Simulation summary

## KNaV4O9·2H2O (space group C2/c, no. 15)
r2SCAN+U results
energy above the ground-state hull: 13 meV per atom
crystal density: 2.77 g/cm^3